crystal	case	theory	remark	result
gas-phase reaction Lu(OEt)3 → Lu(OH)(OEt)2 + C2H4	-	r2SCAN-D4//PBE0-D3(BJ)	not checked against measurements	reaction enthalpy at 298 K 64.7 kJ/mol
gas-phase reaction Y(NEtMe)3 → YH(NEtMe)2 + MeN=CHMe	-	CCSD(T)//PBE0-D3(BJ)	not checked against measurements	reaction enthalpy at 298 K 175.7 kJ/mol
gas-phase reaction AlCl3 + NH3 → AlCl2(NH2) + HCl	-	r2SCAN-D4//PBE0-D3(BJ)	not checked against measurements	reaction enthalpy at 298 K 51.7 kJ/mol
gas-phase ligand exchange between Rh(CH₂CHCH₂)(CO)₂ and AlH₃ to form RhH(CO)₂ and AlH₂(CH₂CHCH₂)	-	ωB97M-V//ωB97X-D3(BJ)	not checked against measurements	reaction enthalpy at 298 K 87.5 kJ/mol; Gibbs energy of reaction at 100 °C and 1 bar 69.4 kJ/mol; Gibbs energy of reaction at 200 °C and 1 bar 64.1 kJ/mol; Gibbs energy of reaction at 300 °C and 1 bar 58.7 kJ/mol; Gibbs energy of reaction at 400 °C and 1 bar 53.3 kJ/mol
gas-phase formation of MoO₂(SiCl₃)Cl and SiCl₄ from MoO₂Cl₂ and Si₂Cl₆ by silylation	-	CCSD(T)//ωB97X-D3(BJ)	not checked against measurements; a species has a lower, rearranged form	reaction enthalpy at 298 K 23.8 kJ/mol
gas-phase reaction SnH3Et → SnH4 + C2H4	-	ωB97M(2)//PBE0-D3(BJ)	not checked against measurements	reaction enthalpy at 298 K 106.0 kJ/mol
gas-phase reaction vtms → Si(CH3)2(CHCH2) + CH3	vtms: vinyltrimethylsilane, SiC5H12	rev-vdW-DF2//PBE0-D3(BJ)	-	reaction enthalpy at 298 K 358.0 kJ/mol
gas-phase oxidative addition of HI to RhCl₃ to form RhHCl₃I	-	ωB97M-V//ωB97X-D3(BJ)	this method missed its lab check on transition metals' reaction enthalpies; a ground state's spin is unsure; a species has a lower, rearranged form	reaction enthalpy at 298 K -10.1 kJ/mol; Gibbs energy of reaction at 100 °C and 1 bar 37.9 kJ/mol; Gibbs energy of reaction at 200 °C and 1 bar 50.8 kJ/mol; Gibbs energy of reaction at 300 °C and 1 bar 63.5 kJ/mol; Gibbs energy of reaction at 400 °C and 1 bar 76.1 kJ/mol
gas-phase formation of SiH₃SiHI₂ and SiH₄ from SiH₂I₂ and Si₂H₆ by silylation	-	PW6B95-D3(BJ)//ωB97X-D3(BJ)	not checked against measurements	reaction enthalpy at 298 K -10.3 kJ/mol
gas-phase reaction SiMe(OMe)3 + H2O → SiMe(OH)(OMe)2 + MeOH	-	PBE0-D3(BJ)	not checked against measurements	reaction enthalpy at 298 K 0.8 kJ/mol; reaction entropy at 298 K and 1 bar 16 J/(mol K)
gas-phase reaction WOBr4 → WOBr3 + Br	-	optB88-vdW//PBE0-D3(BJ)	not checked against measurements	reaction enthalpy at 298 K 234.4 kJ/mol
gas-phase reaction cymene → cyclo[C(C(CH3)2)CHCHC(CH3)CHCH] + H	cymene: p-cymene	r2SCAN+rVV10//PBE0-D3(BJ)	not checked against measurements	reaction enthalpy at 298 K 332.5 kJ/mol
gas-phase addition reaction of MoO₂Br₂ with H₂ giving MoH(O)(OH)Br₂	-	ωB97M-V//ωB97X-D3(BJ)	not checked against measurements	reaction enthalpy at 298 K 38.7 kJ/mol; Gibbs energy of reaction at 100 °C and 1 bar 78.8 kJ/mol; Gibbs energy of reaction at 200 °C and 1 bar 90.2 kJ/mol; Gibbs energy of reaction at 300 °C and 1 bar 101.8 kJ/mol; Gibbs energy of reaction at 400 °C and 1 bar 113.4 kJ/mol
gas-phase addition reaction of WO₂Cl₂ with H₂O giving WO(OH)₂Cl₂	-	PW6B95-D3(BJ)//ωB97X-D3(BJ)	not checked against measurements	reaction enthalpy at 298 K -40.4 kJ/mol
gas-phase reaction GeMe3(NiPr2) → GeHMe3 + iPrN=CMe2	-	r2SCAN-D4//PBE0-D3(BJ)	not checked against measurements	reaction enthalpy at 298 K 61.5 kJ/mol
gas-phase reaction iPr-dad → CH3CH(CH3)NCHCHNCHCH3 + CH3	iPr-dad: 1,4-diisopropyl-1,4-diazabutadiene	PBE0-D3(BJ)	-	reaction enthalpy at 298 K 274.2 kJ/mol; reaction entropy at 298 K and 1 bar 181 J/(mol K)
gas-phase reaction Zr(OiPr)4 + H2O → Zr(OH)(OiPr)3 + iPrOH	-	PBE0-D3(BJ)	not checked against measurements; a structure keeps a stray imaginary mode	reaction enthalpy at 298 K 13.3 kJ/mol; reaction entropy at 298 K and 1 bar 38 J/(mol K)
gas-phase addition reaction of RuO₄ with H₂O giving RuO₃(OH)₂	-	r2SCAN-D4//ωB97X-D3(BJ)	not checked against measurements; a species has a lower, rearranged form	reaction enthalpy at 298 K 83.8 kJ/mol
gas-phase oxidative addition of HCl to RhCl₃ to form RhHCl₄	-	CCSD(T)//ωB97X-D3(BJ)	the same calculation in ωB97M-V missed its lab check on transition metals' reaction enthalpies; a ground state's spin is unsure; a species has a lower, rearranged form	reaction enthalpy at 298 K 69.2 kJ/mol
the gas-phase reaction ZrCl3(OEt) → ZrHCl3 + MeCHO	-	ωB97M-V//PBE0-D3(BJ)	not checked against measurements	reaction enthalpy at 298 K 267.0 kJ/mol; Gibbs energy of reaction at 298 K and 1 bar 219 kJ/mol; Gibbs energy of reaction at 500 K and 1 bar 183 kJ/mol; Gibbs energy of reaction at 700 K and 1 bar 148 kJ/mol
gas-phase reaction HN(CH3)2 → CH3NHCH2 + H	-	rev-vdW-DF2//PBE0-D3(BJ)	not checked against measurements	reaction enthalpy at 298 K 374.5 kJ/mol
the gas-phase abstraction Ru(C6H6)(chd) + H → Ru(cyclo[CH2CHCHCHCHCH])(C6H6) + H2	chd: 1,3-cyclohexadiene	ωB97M-V//ωB97X-D3(BJ)	this method missed its lab check on transition metals' reaction enthalpies	reaction enthalpy at 298 K -78.2 kJ/mol; Gibbs energy of reaction at 100 °C and 1 bar -86.6 kJ/mol; Gibbs energy of reaction at 200 °C and 1 bar -89.1 kJ/mol; Gibbs energy of reaction at 300 °C and 1 bar -91.6 kJ/mol; Gibbs energy of reaction at 400 °C and 1 bar -94.2 kJ/mol
gas-phase reaction SiH3OCH(CH3)2 → SiH2OCH(CH3)2 + H	-	optB88-vdW//PBE0-D3(BJ)	not checked against measurements	reaction enthalpy at 298 K 372.1 kJ/mol
gas-phase reaction SiBrI3 → SiBrI + I2	-	ωB97M-V//PBE0-D3(BJ)	not checked against measurements	reaction enthalpy at 298 K 269.6 kJ/mol
gas-phase ligand exchange between TaCl₅ and SiH₂Cl₂ to form TaHCl₄ and SiHCl₃	-	PW6B95-D3(BJ)//ωB97X-D3(BJ)	not checked against measurements	reaction enthalpy at 298 K 30.1 kJ/mol
gas-phase reaction Ti(NEtMe)4 + H2 → TiH(NEtMe)3 + HNEtMe	-	ωB97M-V//PBE0-D3(BJ)	not checked against measurements	reaction enthalpy at 298 K 79.7 kJ/mol; Gibbs energy of reaction at 298 K and 1 bar 64 kJ/mol; Gibbs energy of reaction at 500 K and 1 bar 52 kJ/mol; Gibbs energy of reaction at 700 K and 1 bar 40 kJ/mol
gas-phase reaction CH3CH(CH3)CHC(CH3)CH3 → CH3C(CH3)CC(CH3)CH3 + H2	-	ωB97M-V//PBE0-D3(BJ)	not checked against measurements	reaction enthalpy at 298 K 158.3 kJ/mol
the gas-phase ligand exchange NbF5 + BH3 → NbHF4 + BH2F	-	ωB97M-V//ωB97X-D3(BJ)	not checked against measurements	reaction enthalpy at 298 K 9.1 kJ/mol; Gibbs energy of reaction at 100 °C and 1 bar 0.1 kJ/mol; Gibbs energy of reaction at 200 °C and 1 bar -2.4 kJ/mol; Gibbs energy of reaction at 300 °C and 1 bar -4.7 kJ/mol; Gibbs energy of reaction at 400 °C and 1 bar -7.0 kJ/mol
gas-phase reaction CH3C(CH3)NC(CH3)O → CH3C(CH3)NH + CH2CO	-	rev-vdW-DF2//PBE0-D3(BJ)	not checked against measurements	reaction enthalpy at 298 K 119.4 kJ/mol
gas-phase addition reaction of MoO₂I₂ with BH₃ giving MoH(O)(BH₂O)I₂	-	CCSD(T)//ωB97X-D3(BJ)	not checked against measurements	reaction enthalpy at 298 K -93.3 kJ/mol
gas-phase reaction Ta(NtBu)(NEt2)3 → Ta(NtBu)(NHEt)(NEt2)2 + C2H4	-	ωB97M-V//PBE0-D3(BJ)	not checked against measurements	reaction enthalpy at 298 K 78.0 kJ/mol; Gibbs energy of reaction at 298 K and 1 bar 24 kJ/mol; Gibbs energy of reaction at 500 K and 1 bar -14 kJ/mol; Gibbs energy of reaction at 700 K and 1 bar -51 kJ/mol
gas-phase ligand exchange between WF₆ and Si₂H₆ to form WHF₅ and SiH₃SiH₂F	-	PW6B95-D3(BJ)//ωB97X-D3(BJ)	not checked against measurements	reaction enthalpy at 298 K 54.7 kJ/mol